Calculated properties

Crystal & System & Theory & Remark & in-plane strain ε$_{xx}$ = ε$_{yy}$ of the CuInP$_{2}$Se$_{6}$ layer [%] & Magnitude of the vacuum-level difference across a freestanding CuInP$_{2}$Se$_{6}$ layer on this lattice [V] & Biaxial strain of the boron phosphide layer [%] \\
\hline
monolayer boron phosphide on a polar monolayer of CuInP2Se6 & 2×2 on 1×1 cells, the polar layer strained to fit & r2SCAN+rVV10 & not checked against measurements & -0.28 & 0.375 & 0.00 \\